Simulation summary

TaNi3 [Pmmn], (001) surface, 4.5 Å film; PBEsol; D(E) averaged from about 0.2 eV below to about 0.2 eV above EF: 0.792 states/eV per atom
Ni₂YB₂C [No. 139]; PBE; D(E) averaged from about 0.2 eV below to about 0.2 eV above EF: 0.480 states/eV per atom
TaSi₂, (001)-oriented slab, thickness t ≈ 8 Å; r2SCAN+D3(BJ); D(E) averaged from about 0.2 eV below to about 0.2 eV above EF: 0.355 states/eV per atom
TiHf₂C₃ [No. 164], (101̄0) surface plane, 11.2 Å thick layer; r2SCAN; D(E) averaged from about 0.2 eV below to about 0.2 eV above EF: 0.424 states/eV per atom
AuCoMg₄Li₂ [No. 166], (112̄0) surface plane, 4.5 Å thick layer; PBEsol; D(E) averaged from about 0.2 eV below to about 0.2 eV above EF: 0.559 states/eV per atom
FeCoNi [I4mm]; r2SCAN; D(E) averaged from about 0.2 eV below to about 0.2 eV above EF: 0.782 states/eV per atom; average band velocity magnitude at EF: 3.314 10⁵ m/s; spin polarization near the Fermi level: -68.16 %; largest on-site spin moment: 2.869 Bohr magnetons
Mo₂W [No. 63], (001) surface plane, 4.4 Å thick layer; LDA; D(E) averaged from about 0.2 eV below to about 0.2 eV above EF: 0.945 states/eV per atom
purple plague (AuAl2) [Fm-3m], (111) surface, 10.4 Å film; MS2; D(E) averaged from about 0.2 eV below to about 0.2 eV above EF: 0.499 states/eV per atom
TaNbSe2Te2 [Cm]; LDA; D(E) averaged from about 0.2 eV below to about 0.2 eV above EF: 0.788 states/eV per atom
NiPdCo [No. 107], (110) surface plane, 5.5 Å thick layer; PBEsol; D(E) averaged from about 0.2 eV below to about 0.2 eV above EF: 1.381 states/eV per atom; spin polarization near the Fermi level: -77.61 %; largest on-site spin moment: 1.977 Bohr magnetons
FeNi₃, (111)-oriented slab, thickness of about 10 Å, with substitution of the outermost Ni by Pd; LDA (VWN); D(E) averaged from about 0.2 eV below to about 0.2 eV above EF: 0.853 states/eV per atom; largest on-site spin moment: 2.957 Bohr magnetons
MnNb, (010)-oriented slab, ~11 Å slab cut parallel to {110} of the cubic parent structure, with Ti occupying the outermost Mn sites; PBE; D(E) averaged from about 0.2 eV below to about 0.2 eV above EF: 1.085 states/eV per atom